Formula; Space group; System; Theory; Remark; Result
monoclinic hafnium zirconium titanium nitride Hf3Zr2Ti2N7; C2/m; Fe atom occupying a Ti lattice site (Fe_Ti), 16.7% Fe-doped; DFT-PBEsol; -; "density of states within about 0.4 eV of the Fermi level 0.365 states/eV per atom; spin polarisation near the Fermi level -7.62 %; net spin moment of the cell 3.29 μB; largest spin moment on one atom 2.888 μB"
tetragonal Co-Sn compound CoSn2; I4/mcm; Ir atom occupying a Co lattice site (Ir_Co), 1 of 8 replaced; DFT (r2SCAN); -; substitution energy -0.88 eV
ZrPd2Si2; Cmc21; neutral Zr vacancy, 30-atom cell; r²SCAN+D3(BJ)-ATM; -; density of states within about 0.4 eV of the Fermi level 0.403 states/eV per atom
trigonal Mg-Pd-Cu compound Mg6Pd2Cu; P-3m1; -; DFT-PBEsol; -; "density of states within about 0.2 eV of the Fermi level 0.360 states/eV per atom; shear modulus (Hill average) 20.60 GPa; Young's modulus (Hill average) 56.05 GPa; elastic constant C11 123.6 GPa; elastic constant C12 55.08 GPa; elastic constant C13 32.25 GPa"
TiRu3Al2; Cmmm; -; hybrid DFT (HSE06); -; calculated band gap 0.00 eV
monoclinic K5H3F2; C2/m; (010) facet, 3.8 Å thin film; PBEsol+D3; doubtful; calculated smallest direct gap 3.446 eV
orthorhombic strontium titanium oxide SrTiO3; Imma; Ni atom occupying a Ti lattice site (Ni_Ti), 1 of 6 replaced; r²SCAN+rVV10; -; substitution energy 8.09 eV
FePd7; Fm-3m; Ni substituting for Fe, 1 in 4; DFT (r2SCAN); -; "lattice constant a 7.768 Å; mean distance from the doped site to its 12 nearest neighbours 2.753 Å; change in volume per atom -0.279 %"
hexagonal yttrium ruthenium gallium germanide Y3RuGa3Ge2; P-62m; -; DFT (r2SCAN); -; density of states within about 0.2 eV of the Fermi level 0.286 states/eV per atom
rocksalt ScS; -; Cr atom occupying a Sc lattice site (Cr_Sc), 1 of 16 replaced; DFT-PBEsol; doubtful: two programs disagree under PBEsol; "density of states within about 0.4 eV of the Fermi level 0.543 states/eV per atom; net spin moment of the cell 4.029 μB; largest spin moment on one atom 3.635 μB"
Cs4AlGa3H8; Cm; -; DFT (r2SCAN); -; "density 3.527 g/cm³; lattice constant a 12.19 Å; lattice constant b 9.451 Å; lattice constant c 7.039 Å; β of the conventional cell 115.7 °; mean distance from Al to its 2 nearest neighbours 1.665 Å"
Pb3SnSe4; I4/mmm; neutral Li interstitial, 32-atom cell, from the pure elements; MACE-MPA-0 (machine-learned potential); -; formation energy -0.73 eV
orthorhombic ordered Mg0.5Cd0.5S0.75Se0.25; Pmmm; -; DFT-PBEsol; -; formation energy -0.95 eV per atom
orthorhombic calcium lanthanum tantalum nitride Ca2LaTaN4; Pmn21; Si atom occupying a N lattice site (Si_N) (site 3 of 3), 1 of 16 replaced; DFT-PBEsol; -; "calculated widest gap near the Fermi level 1.317 eV; calculated gap between filled and empty levels 0.144 eV"
cubic CdPo; F-43m; (110) facet, 7.1 Å thin film; DFT-PBEsol; -; ionization potential 4.86 eV
FrAu3Se2; P-3m1; Mg substituting for Au, 1 in 18; DFT (r2SCAN); -; "calculated widest gap near the Fermi level 2.035 eV; calculated gap between filled and empty levels 0.000 eV"
monoclinic Mn-Fe-Co-Ni compound Mn3Fe9CoNi2; Cm; -; DFT-PBEsol; doubtful; net magnetic moment 0.14 μB per atom
Ti4VFe5; P4/mmm; -; DFT (r2SCAN); doubtful; volume 13.4 Å³ per atom
tetragonal copper zirconium fluoride Cu2ZrF8; I422; (101) facet, 9.4 Å thin film; r²SCAN+D3(BJ)-ATM; -; ionization potential 8.43 eV
monoclinic Ti-Co-Cu-Al compound Ti2CoCu3Al2; Pm; neutral Co on the Cu site (Co_Cu) (next to 3 Al, 2 Co, 2 Cu and 2 Ti), 32-site supercell; DFT (r2SCAN); -; "mean outward shift of the defect site's first shell of neighbours -0.025 Å; largest shift of a host atom 0.163 Å"
orthorhombic Ti-Zn-Al compound Ti2Zn3Al3; Pmmm; neutral Zn vacancy (V_Zn) (next to 6 Al, 4 Ti and 2 Zn), pure-element reservoirs, 32-atom supercell; AM05; doubtful: it includes the strain energy of another functional's geometry; formation energy 2.02 eV
monoclinic zirconium tantalum antimonide Zr5TaSb2; C2/c; P atom occupying a Sb lattice site (P_Sb), 1 of 8 replaced; DFT (r2SCAN); -; "lattice constant a 12.51 Å; lattice constant b 11.17 Å; lattice constant c 5.646 Å; mean distance from the doped site to its 10 nearest neighbours 3.010 Å; change in volume per atom -1.502 %"
triclinic MoVS3Se; P1; Ta atom occupying a Mo lattice site (Ta_Mo) (next to 4 S and 2 Se), 1 of 4 replaced; r²SCAN+D3(BJ); -; "density of states within about 0.4 eV of the Fermi level 0.392 states/eV per atom; spin polarisation near the Fermi level -25.76 %; net spin moment of the cell 3.696 μB; largest spin moment on one atom 0.967 μB"
hexagonal magnesium zirconium selenide MgZrSe2; P63/mmc; -; DFT-PBEsol; -; "hole mass (harmonic mean over directions) 0.348 m_e; shear modulus (Hill average) 53.19 GPa; Young's modulus (Hill average) 133.3 GPa; elastic constant C11 144.2 GPa; elastic constant C12 48.22 GPa"